crystal  symmetry  system  theory  remark  mean electron effective mass [electron masses]
Ti3N2O3  Cmc2_1  ε_biax = +1.6% in the (001) plane  GGA-PBE  -  1.57
Li4SiGeO6  Cm  uniaxially strained by -1.2% along [001]  GGA-PBEsol  -  0.57
potassium hexabromoselenate (K2SeBr6)  Fm-3m  uniaxially strained by +1% along [111]  PBE+D3  doubtful  0.35
LaAgTa2O7  I-4m2  -2% uniaxial strain along [110]  optB88-vdW  -  0.51